Computed values

hexagonal GaB₅N₆ (space group P6̄2m, #189) (-1.6% equibiaxial strain in (112̄0)) was studied in r²SCAN+D3(BJ), where its strain component in the direction normal to (112̄0) equals 0.509 %.
Within GFN1-xTB (tight binding), trigonal W₄S₃Se₅ (space group P3m1, #156) (-1% equibiaxial strain in (0001)) (remark: doubtful: it relaxed to a cell whose proportions differ from the given one's by over 8%) is found to have a mh* (harmonic average over directions) of 0.806 m_e, an E_strain of 2.526 meV/atom and an average of the two in-plane principal stresses (tension taken as positive) of -2.263 GPa.
Within DFT-PBE, rhombohedral GaAlAsSb (space group R3m, #160) is found to have a calculated Eg^dir of 0.233 eV.
trigonal InAlSb₂ (space group P3m1, #156) was studied in GW (G0W0@PBE), where its calculated energy gap equals 0.7 eV.
Within DFT (LDA), rhombohedral Au₄C₃ (space group R3̄m, #166) is found to have a volumetric mass density of 14.21 g/cm^3, an avg. NN distance rNN of 2.077 Å, a cell length a of 3.185 Å, a lattice constant c of 32.87 Å and an Au-site bond length averaged over the 4 nearest neighbours of 2.251 Å.
Within MACE-MPA-0 (machine-learned potential), tetragonal Pb₂CuMgO₄ (space group P4/mmm, #123) is found to have a volume per atom of 17 Å³/atom.
Within PBE+D3, Zn2GeSiN4 (space group P21) is found to have a calculated energy gap of 2.6 eV.
Within MACE-MPA-0 (machine-learned potential), trigonal NbMo₃C₂N₂ (space group P3m1, #156) (under uniaxial strain of +0.8% in the [112̄0] direction) is found to have an E_strain of 0.860 meV/atom and a uniaxial stress σ (positive in tension) of 3.281 GPa.
monoclinic GaY₂BN₄ (space group Pm, #6) was studied in TPSS, where its calculated Eg^dir equals 1.913 eV.
orthorhombic Na₂NiO₂ (space group Immm, #71) (uniaxially strained by +3% along [100], zero transverse strain) was studied in DFT (LDA), where its calculated energy gap equals 0.3 eV.
monoclinic HgZn₇SeTe₇ (space group Pm, #6) (under uniaxial strain of -2% in the [001] direction) was studied in DFT-r2SCAN, where its average electron effective mass equals 0.15 m_e.
Cu2FeGeS4 (space group Fmm2) (+1.5% shear strain between [010] and [001]) was studied in DFT-PBE, where its calculated energy gap equals 0.2 eV.
cubic Er (space group Fm3̄m, #225) (uniaxially strained by +1.6% along [001], zero transverse strain) was studied in MACE-MPA-0 (machine-learned potential), where its E_strain equals 1.719 meV/atom and its uniaxial stress σ (positive in tension) equals 1.101 GPa.
Within DFT-PBE, 4H-Ge (space group P63/mmc) (at 6 GPa) is found to have a volumetric change of -8.018 %.
Within DFT-PBE, orthorhombic HgPdO₂ (space group Pmna, #53) is found to have a volume per atom of 15 Å³/atom.
Within PET-MAD-S 1.6 (machine-learned potential), monoclinic Ga₄Al₂As₅Sb (space group Pm, #6) is found to have a wavenumber of the lowest-lying optical phonon at the Brillouin zone centre (negative if imaginary) of 53.36 1/cm.